HSE06-D3(BJ)//r2SCAN+rVV10 predicts that the etch step (*NH)SiF2(CH3) + HF(g) + NH3(g) → *NH2 + NH3(g) + SiF3(CH3)(g) (HF breaking the last Si-N back bond, with NH3 as the proton's relay) on (101)-oriented α-cristobalite SiO2 with 4.9 single surface silanol groups per square nanometer (1.63 nm² cell) has a theoretical Eg of the thin slab before reaction, surface states included of 6.91 eV, an E_HOMO (slab, before reaction, vs. vacuum) of -8.01 eV, a vacuum-referenced lowest unoccupied eigenvalue of the slab prior to the step of -1.10 eV, a theoretical electronic band gap of the thin slab model at the end of the step, including surface states, with any evolved gas removed of 6.15 eV, a top of the slab's occupied states relative to vacuum at the end of the step, with any evolved gas removed of -7.45 eV and an E_LUMO − E_vac of the slab (after the step, any gaseous product desorbed) of -1.29 eV.
DFT (r2SCAN) gives interfacial diffusion of H along the Ti-terminated Ir(111)–TiN(111) coincidence boundary (matched at 16:13 surface cells, rotated by 13.9°, TiN strained by 0.8% and 0.8%) (remark: this method missed its lab check; an idealized interface) an energy of H in the substitutional position above its ground-state configuration there of 0.94 eV and an E(H_i) − E(most stable H state there) of 0.00 eV.
DFT (r2SCAN) predicts that Ag [Fm-3m, #225] (in tension along [111], other stresses relaxed) (remark: past the first instability in r2SCAN) has a shortest interatomic distance d(Ag–Ag) at the highest stress for pairs that were neighbours before straining of 2.81 angstrom and a max. Ag-Ag interatomic distance at max. stress (zero-strain neighbor list) of 3.30 angstrom.
hybrid DFT (HSE06) predicts that B replacing Ta in Aurivillius-phase Ta2Bi2SrO9 [Cmc21, #36] (with the pure elements as reservoirs) (remark: a hybrid suits this metal reservoir poorly; not checked against measurements) has a formation energy for EF in the middle of the band gap of 5.78 eV, a favoured charge state with the Fermi energy at the middle of the band gap of -2 e and a formation energy at the VBM for charge state -2 of 9.54 eV.
DFT (r2SCAN) predicts that a Zn atom (bonded to 4 O; 3.65 Å from the defect) at interstitial H (charge -1; as H on metal; nearest metals In at 1.9 Å, Zn at 2.0 Å, In at 2.2 Å, In at 3.0 Å and In at 3.4 Å) in amorphous indium-zinc oxide (1:1 In:Zn) (remark: such values missed their lab check; a learned potential made the glass; usually not the lowest form at this charge; includes a lasting rearrangement of the glass) has a ⁶⁷Zn NMR quadrupolar coupling parameter C_Q of 18.5 MHz and an EFG asymmetry parameter η of 0.43.
DFT (r2SCAN) gives an O atom (bonded to 4 Zn; 3.39 Å from the defect) at an O vacancy holding one H (charge -1; as H on metal; the missing O was bonded to 4 Zn; nearest metals Zn at 1.7 Å, Zn at 2.0 Å, Zn at 2.3 Å, Zn at 2.7 Å and Zn at 3.3 Å) in amorphous Ga-Zn oxide (Ga:Zn = 1:2) (remark: not checked against measurements; a learned potential made the glass; it may ionize in a larger cell; metals trap two of the electrons, and in HSE06 such forms are almost never as stable as charge +1; includes a lasting rearrangement of the glass; without the cell's charged background, about 0.2 eV higher per unit of positive charge; with the core hole its sign may differ) an initial-state ΔBE(O 1s) vs. the O mean in the defect-free film of -0.46 eV and an O 1s binding energy shift in the initial-state approximation, relative to the same atom without the defect of -0.35 eV.
PBEsol on rescaled r2SCAN geometries gives interstitial P in NbSi2 [P6222] (under 1 bar each of PH3 and H2, if no compound forms) (remark: not checked against measurements) a log₁₀ ceq (dissolved P atoms per host atom, T = 100 °C) of -38.0, a log₁₀ ceq (dissolved P atoms per host atom, T = 400 °C) of -21.0 and a log₁₀ ceq (dissolved P atoms per host atom, T = 800 °C) of -13.0.
hybrid DFT (HSE06) predicts that a pair made of Nb replacing Hf and Zr replacing Hf in monoclinic HfO2 (charge 0, spin 1/2, about C1 symmetry, nucleus: Nb with 7 O at 2.00 to 2.26 Å, part of the defect and with the most spin) (remark: transition-metal guests' couplings missed their lab check; much of the isotropic part may be the PAW potential's error; the PAW potential put a test molecule's isotropic part far off; the orbital term is left out, and may be large) has an isotropic part of the ⁹³Nb hyperfine tensor of -250 MHz.
DFT (r2SCAN) predicts that GaSb (F-43m) with C on 1.56% of the Sb sites (2.7×10²⁰ cm⁻³) (periodic array of neutral dopants, at the undoped r2SCAN+rVV10 lattice) (remark: not checked against measurements) has a SOC-induced change in E_VBM − EF (undoped host, rigid-band approximation, same hole concentration) of 0.139 eV.
r2SCAN on PBEsol geometries predicts that Re randomly substituted for Al in Al [Fm-3m, #225] (12.0 per 100 lattice sites) has an approximate Al share of the projected DOS at the Fermi level of 38 % and an approximate Re share of the projected DOS at the Fermi level of 62 %.
rev-vdW-DF2 gives solid Na(C10H20O5)(hfac) (C10H20O5 has SMILES C1COCCOCCOCCOCCO1) (molecular crystal, space group P-1, 2 formula units per primitive cell, an ordered model of a disordered crystal) (remark: this method missed its lab check on differences between like compounds; this functional's sublimation energies depend on the pseudopotentials) a ΔE_sub (static, no vibrations) of 151.4 kJ/mol, a latent heat of sublimation at 298 K of 144.9 kJ/mol, a rigid-molecule static sublimation energy (in-crystal molecular geometry) of 162.7 kJ/mol and a conformational energy change from the in-crystal to the relaxed gas-phase geometry of -11.3 kJ/mol.
RPBE//rev-vdW-DF2 predicts that the reaction Mo(PhEt)2* + O* → Mo(PhEt)* + cyclo[C(CH2CH3)(O)CHCHCHCHCH]* on Mo(321) precovered with 7.8 O per nm² (1.67 nm² cell, PhEt: ethylbenzene) (remark: a pose with a barely broken bond is lower; an adsorbate's ring lies on the surface, and has nearly left its metal; an adsorbed state may be short-lived; the layer rearranges into a higher form than its reference, and a lower one may exist; the barrier may be far too high, as the path may not begin at the reactant's lowest pose; the path may rise further; the barrier may be too low, as DFT didn't follow the whole path; a lower path may have been missed; only an estimate, as no saddle converged) has an Ea relative to separately adsorbed reactants of 4.14 eV.